Simulation summary

We ran r2SCAN on La3Fe4Al2 (C2/m, monoclinic) and found that its volume is 22 Å³ per atom.